Computed values

DFT-r2SCAN run on SiO2 (silica) (space group #87) finished: shear modulus = 105 GPa, Young's modulus = 267 GPa; vs observed: SiO2 (amorphous, fused quartz): shear modulus = 31 GPa (293 K); SiO2 (amorphous, vitreous silica): Young's modulus = 72 GPa
DFT-PBE run on Fe3Sb2S4 (space group P21/c) finished: shear modulus = 84 GPa, Young's modulus = 202 GPa
DFT-PBE run on 321 MAX phase Nb3CAs2 finished: shear modulus = 121 GPa, Young's modulus = 299 GPa
DFT-PBE run on Co4 Ge2 Hf1 (space group #136), no spin finished: shear modulus = 74 GPa, Young's modulus = 197 GPa
DFT-r2SCAN run on ZnSb2O6 (zinc antimonate) (space group #136) finished: shear modulus = 96 GPa, Young's modulus = 249 GPa
DFT-r2SCAN run on TiNiGe (space group P63/mmc) finished: shear modulus = 81 GPa, Young's modulus = 208 GPa
DFT-PBE run on Er2Ir3PtSi4 (space group P-4m2) finished: shear modulus = 64.2 GPa, Young's modulus = 172 GPa
DFT-r2SCAN run on KEu2Mg4Ge4 (space group Immm) finished: shear modulus = 37.3 GPa, Young's modulus = 88 GPa
r²SCAN+rVV10 run on Be1 Cs2 O4 Si1 (space group #8) finished: shear modulus = 25 GPa, Young's modulus = 64 GPa
DFT-r2SCAN run on Cr3 Si2 V3 (space group #155) finished: shear modulus = 151 GPa, Young's modulus = 374 GPa
DFT-PBE run on B2 Co1 Cr1 (space group #119) finished: shear modulus = 192 GPa, Young's modulus = 475 GPa
DFT-r2SCAN run on B6 Mg2 V1 (space group #191) finished: shear modulus = 184 GPa, Young's modulus = 419 GPa